DFT results

Crystal & Space group & Case & Theory & Result \\
\hline
PbGe2O6 & P-31m & - & r2SCAN & density 7.67 g/cm³; energy above competing phases 5 meV/atom; cohesive energy 4.61 eV/atom \\
TbFeO3 & R-3 & - & r²SCAN+U with the gap of HSE06, with independent particles & film's extinction coefficient k at 248 nm 0.73; film's refractive index n at 248 nm 2.67 \\
Na4Hf5O12 & P-3m1 & - & HSE06, on the structure from r²SCAN & electronic permittivity in HSE06 3.33 \\
BaCu2O2 & I4_1/amd & - & the Bethe-Salpeter equation for an X-ray absorption spectrum (on r²SCAN's bands) & cross-section at the first peak of the O K edge by the Bethe-Salpeter equation 2.72 Mb \\
Sc5SnTe5 & C2/m & - & r²SCAN+rVV10 & shear modulus 37 GPa; Young's modulus 92 GPa \\
Sc3Ni8Au & R3m & - & r2SCAN & bulk modulus 164 GPa \\
CdGa4Sb4Se & Imm2 & - & rev-vdW-DF2 & net magnetic moment 0.00 μB/atom \\
Ba3Mo2O7 & I4/mmm & - & HSE06, on the structure from r²SCAN+U, of the electrons alone, at long wavelengths & birefringence 0.098; refractive index 2.428 \\
Cu2Cd3(AsO4)4 & P1 & - & r²SCAN+U, from the elastic constants & longitudinal sound speed of a polycrystal 3.85 km/s; shear sound speed of a polycrystal 2.01 km/s; Debye temperature from the elastic constants 268 K \\
RbCuBr2 & C2/c & (22-1)-oriented surface & r²SCAN+rVV10 & surface energy 0.22 J/m2 \\
BaY2(SeO3)4 & P-1 & - & r²SCANh, of the electrons alone, at long wavelengths & birefringence 0.100; refractive index 1.716 \\
Li4Mn3Ti5O16 & Cm & - & r²SCAN+U & computed band gap 0.59 eV \\